Within r²SCAN, the (021) face of intermetallic ScCo6Al5 (Cmmm) (outermost layer half a layer of Sc, subsurface Co) is found to have a vertical relaxation of surface scandium (negative towards the centre of the slab) of 0.06 Å. The (001) face of intermetallic Ti2MoSn (P4/mmm) (outermost layer half a layer of Sn, subsurface Ti) was studied in r²SCAN, where its surface energy γ equals 1.6 J m-2. A H_{i} center in ordered Ga0.25Al0.75As (P-43m) (in the growth that favours it most) was studied in r²SCAN with HSE06 band edges, where its formation energy at the VBM for charge state +1 equals 1.11 eV and its formation energy at the VBM for charge state -1 equals 3.16 eV. A Li_{Zn} center in Zn2As2O7 (C2/c) (site 8f at 0.18 0.31 0.71, in the growth that favours it most) was studied in r²SCAN with HSE06 band edges (remark: further charges may be stable), where its formation energy at the VBM for charge state +1 equals 2.20 eV, its formation energy at the VBM for charge state 0 equals 1.91 eV and its formation energy at the VBM for charge state -1 equals 3.17 eV. Within r²SCAN, the (130) face of Ca4N2S (Cmcm) (outermost layer CaS, subsurface 2 Ca, from the bulk band edges) is found to have an ionization potential of 3.2 eV. Within HSE06, the (10-1) face of Ba5SrO6 (barium strontium oxide) (C2/m) (outermost layer Ba5SrO6, subsurface Ba5SrO6, from the bulk band edges) is found to have an ionization potential of 4.0 eV. Cu as a dilute alloying solute in Rh4Si5 (rhodium silicide) (P2_1/m) was studied in r²SCAN (remark: it replaces Si; with a chemical potential of -0.1 eV for the replaced atom), where its enthalpy of solution from the pure element equals -0.02 eV. Within r²SCAN+rVV10, the (201) surface of As2Se2S (C2/m) (ending in Se over S) is found to have a vertical relaxation of surface selenium (negative towards the centre of the slab) of -0.03 Å. Y5ZrN6 (yttrium zirconium nitride) (C2/m) was studied in r²SCAN, where its ΔE_f equals -2.0 eV/atom. Within r²SCAN+rVV10 with HSE06 band edges, a V_{Ag} center in AgScP2S6 (P-31c) (in the growth that favours it most) (remark: further charges may be stable) is found to have a midgap formation energy of -0.30 eV. Within HSE06, P (P-3m1) is found to have a calculated monolayer band gap of 2.69 eV. The (100) surface of Rb2NaMoF6 (Fm-3m) (ending in half a plane of Rb over F, from the bulk band edges) was studied in r²SCAN+U, where its electron affinity χ equals -0.5 eV.